First-principles data

DFT (PBEsol) predicts that HfPdSb [P-62m] (-0.5% biaxial strain parallel to (0001)) has a density of states within about 0.2 eV of the Fermi level of 0.752 states/eV per atom, an energy relative to the unstrained cell of 0.589 meV/atom and a mean in-plane stress, positive in tension of -0.789 GPa.

DFT (PBEsol) predicts that SrCaV2O7 [C2] has a volume of 15 Å³/atom.

AM05 predicts that Y<sub>5</sub>Pb<sub>2</sub>O<sub>12</sub> [C2/m] (remark: doubtful: it includes the strain energy of another functional's geometry) has an energy of formation of -2.6 eV/atom.

DFT (r2SCAN) gives Mg<sub>3</sub>MnO<sub>4</sub> [Cmmm] (remark: not the ground state) a net moment of 0.6 μB/atom.